{"formula": "BaCuSbSe3", "sg": "P21/m", "case": "(010) surface, 4.1 Å film", "xc": "r2SCAN meta-GGA", "surface energy [J m-2]": 0.31}
{"formula": "BaRhIrSn2", "sg": "P4/nmm, No. 129", "case": "neutral antisite tin on the rhodium sublattice, periodic cell with 30 atoms", "xc": "MS-PBEl", "D(E) averaged from about 0.4 eV below to about 0.4 eV above EF [states/eV per atom]": 0.628}
{"formula": "Au9CuIn2", "sg": "P4/mmm, No. 123", "case": "substitutional mercury impurity at the gold site (site 3 of 4), 1-in-18 replacement", "xc": "rMS-RPBEl", "remark": "doubtful: it includes the strain energy of another functional's geometry", "energy of substitution [eV]": 0.57}
{"formula": "La3Pd", "sg": "Pnma, No. 62", "xc": "r2SCAN+SOC", "D(E) averaged from about 0.4 eV below to about 0.4 eV above EF [states/eV per atom]": 1.168}
{"formula": "famatinite-type In0.25Ga0.75N", "case": "neutral fluorine interstitial defect, 32-atom cell, chemical potentials of the pure elements", "xc": "DFT (PBEsol)", "formation energy E_f [eV]": 0.91}
{"formula": "BeP2(0 0 1) surface", "sg": "P41212, No. 92", "case": "slab thickness = 12.7 Å", "xc": "HSE06 hybrid DFT", "surface energy [J m-2]": 0.79}
{"formula": "Hf2TiS2Se4", "case": "substitutional bismuth impurity at the sulfur site in a sheet, 1-in-6 replacement", "xc": "MS-B86bl", "workfunction [eV]": 5.17}
{"formula": "AsSeCl", "sg": "P21/m", "case": "sheet, 1 layer", "xc": "MACE-MPA-0+D3(BJ) (machine-learned potential)", "energy of cleavage [J m-2]": 0.27}
{"formula": "Hf2Ge", "sg": "P-62m, No. 189", "case": "neutral hafnium vacancy (11-fold site), Ge-rich case, periodic cell with 27 atoms", "xc": "optPBE-vdW", "remark": "doubtful: it includes the strain energy of another functional's geometry", "formation energy E_f [eV]": 2.41}
{"formula": "ZnAlNO", "sg": "Pca21, No. 29", "xc": "r2SCAN meta-GGA", "average volume per atom [Å³/atom]": 11.0}
{"formula": "Ba8SrPt4", "sg": "P-1, No. 2", "xc": "AM05", "D(E) averaged from about 0.4 eV below to about 0.4 eV above EF [states/eV per atom]": 0.584}
{"formula": "LaYbO3", "sg": "Pnma, No. 62", "case": "neutral lithium interstitial defect, periodic cell with 40 atoms", "xc": "DFT (PBEsol)", "remark": "doubtful", "D(E) averaged from about 0.4 eV below to about 0.4 eV above EF [states/eV per atom]": 2.723}
{"formula": "YMn6Sn6", "sg": "P6/mmm, No. 191", "case": "substitutional titanium impurity at the manganese site, 1-in-18 replacement", "xc": "DFT (PBEsol)", "remark": "doubtful", "D(E) averaged from about 0.4 eV below to about 0.4 eV above EF [states/eV per atom]": 0.606, "near-EF spin polarization [%]": -9.60, "net spin magnetization integrated over the cell [Bohr magnetons]": 34.84, "max. atomic spin moment ms [Bohr magnetons]": 2.470}
{"formula": "Mn2CoCuZn4", "sg": "Pmmm", "xc": "DFT (PBEsol)", "remark": "doubtful: the cell and its end members may not have kept one structure", "mixing energy relative to MnCoZn2 and MnCuZn2 in the Pmmm structure [meV/atom]": 12.52}
{"formula": "LaRuGe3", "sg": "I4mm, No. 107", "case": "substitutional arsenic impurity at the germanium site (5-fold site), 1-in-15 replacement", "xc": "r2SCAN meta-GGA", "energy of substitution [eV]": -0.55}
{"formula": "CrPt6Ni", "sg": "P4/mmm", "case": "neutral Cr vacancy, 32-atom cell", "xc": "r2SCAN meta-GGA", "mean outward relaxation of the nearest neighbours around the defect [Å]": -0.019, "displacement d_max of the most displaced host atom [Å]": 0.021}
{"formula": "AsP", "sg": "P21/m", "xc": "r2SCAN+D3(BJ)", "lattice parameter along the a axis [Å]": 4.506, "lattice parameter b [Å]": 3.418, "c lattice constant [Å]": 5.941, "crystallographic density Dx [g/cm³]": 3.843, "avg. NN distance rNN [Å]": 2.321, "β (conventional cell) [degrees]": 90.62}
{"formula": "MnAl6", "sg": "Cmcm", "case": "Li substituting for Al (site 1 of 3), 1 in 24", "xc": "optB86b-vdW", "remark": "doubtful: it includes the strain energy of another functional's geometry", "energy of substitution [eV]": 0.51}
{"formula": "ordered Ba0.5Sr0.5MnF6", "sg": "R-3m, No. 166", "xc": "DFT (PBEsol)", "average volume per atom [Å³/atom]": 12.9}
{"formula": "La2Rh2Zn", "sg": "C2/c, No. 15", "xc": "HISS", "D(E) averaged from about 0.2 eV below to about 0.2 eV above EF [states/eV per atom]": 0.411}
{"formula": "α-Hf(0001) surface", "case": "slab thickness = 7.5 Å", "lab value": "Hf (P63/mmc): work function = 3.9 eV (commercially pure, 0.2-3% Zr)", "xc": "DFT-LDA", "workfunction [eV]": 4.59}
{"formula": "LaSc2Ga2", "sg": "I4/mmm", "case": "Zr substituting for Sc, 1 in 10", "xc": "HSE06 hybrid DFT", "energy of substitution [eV]": 0.41}
{"formula": "Sc2AsS(11-20) surface", "sg": "R-3m, No. 166", "case": "slab thickness = 9.3 Å", "xc": "r2SCAN meta-GGA", "surface energy [J m-2]": 1.26}
{"formula": "MoIr2(0 1 0) surface", "sg": "Cmcm, No. 63", "case": "slab thickness = 14.3 Å", "xc": "DFT (PBEsol)", "D(E) averaged from about 0.2 eV below to about 0.2 eV above EF [states/eV per atom]": 0.978}
{"formula": "BaTiN2", "sg": "P4/nmm", "case": "Al substituting for Ti, 1 in 8", "xc": "HSE06 hybrid DFT", "remark": "doubtful", "net spin magnetization integrated over the cell [Bohr magnetons]": 0.000, "max. atomic spin moment ms [Bohr magnetons]": 0.000}
{"formula": "YZr2Ga(0 0 1) surface", "sg": "Cmcm, No. 63", "case": "slab thickness = 8.3 Å", "xc": "HISS", "workfunction [eV]": 3.37}
{"formula": "Sc6Sn2N(1 1 1) surface", "sg": "Fm-3m, No. 225", "case": "slab thickness = 10.3 Å", "xc": "r2SCAN meta-GGA", "avg. NN distance rNN [Å]": 2.414, "geometric slab thickness excluding atomic radii [Å]": 7.821, "shortest nearest-neighbor distance [Å]": 2.198}
{"formula": "Mn4FeNi5", "sg": "C2/m", "xc": "MEAM (force field)", "average volume per atom [Å³/atom]": 11.8}
{"formula": "ZrNbSb(1 0 0) surface", "sg": "Pnma, No. 62", "case": "slab thickness = 14.7 Å", "xc": "DFT-LDA", "D(E) averaged from about 0.2 eV below to about 0.2 eV above EF [states/eV per atom]": 0.720}
{"formula": "Sc2SbS(0 0 1) surface", "sg": "Pnma, No. 62", "case": "slab thickness = 6.5 Å", "xc": "vdW-DF-cx", "D(E) averaged from about 0.2 eV below to about 0.2 eV above EF [states/eV per atom]": 0.992}
{"formula": "HfNbInC(11-20) surface", "sg": "P-3m1, No. 164", "case": "slab thickness = 6.4 Å", "xc": "HSE06 hybrid DFT", "D(E) averaged from about 0.2 eV below to about 0.2 eV above EF [states/eV per atom]": 0.428}
{"formula": "Ba2HfS2Se2", "sg": "I4/mmm", "case": "(001) surface, 16.2 Å film", "xc": "DFT-LDA", "ionization energy [eV]": 4.89}